ZnAl(HAsO4)(AsO4)·2H2O (P21, No. 4), (001) slab by r2SCAN+rVV10 -> valence band maximum below the vacuum level 8.38 eV